| compound | symmetry | lab value | theory | ΔH_f [eV per atom] |
|---|---|---|---|---|
| B1 SrS | - | formation enthalpy = -472.4 kJ/mol, or -2.448 eV/atom (298 K) | SCAN | -2.45 |
| orthorhombic PbFeO(BO3) | Pnma | - | r2SCAN+D3 | -1.93 |
| smithsonite (ZnCO3) | R-3c | formation enthalpy = -810.7 kJ/mol (298 K) | r2SCAN+D3 | -1.59 |
| orthorhombic ZnSO4·7H2O | P2_12_12_1 | formation enthalpy = -735.6 kcal/mol for ZnSO4(H2O)7 (goslarite, 298 K) | RPBE | -1.00 |
| hexagonal Hg3AsS4Br | P6_3mc | - | r2SCAN meta-GGA | -0.28 |
| tetragonal Fe2Ge3 | P-4c2 | - | RPBE | -0.06 |
| cubic Laves phase LaRh2 | - | - | DFT (PBEsol) | -0.67 |
| hexagonal Laves phase ScOs2 | - | - | r2SCAN meta-GGA | -0.43 |
| alpha-VIr | - | - | DFT-LDA | -0.53 |
| YAlO3 | Pnma | formation enthalpy = -1813.4 kJ/mol (perovskite, 298 K) | revPBE | -3.12 |
| 3R-AgInO2 | - | - | DFT (PBEsol) | -1.08 |
| KSi2P3 | C2/c | - | LAK | -0.45 |
| LaIr3 | R-3m | - | vdW-DF-cx | -0.51 |
| Na2Te | Fm-3m | formation enthalpy = -1.207 eV/atom (298 K) | MS2 | -0.99 |
| NaCl-type LaS | - | formation enthalpy = -456 kJ/mol, or -2.363 eV/atom (298 K) | r2SCANh | -2.47 |
| Heusler Rh2CuSn | - | - | RPBE | -0.32 |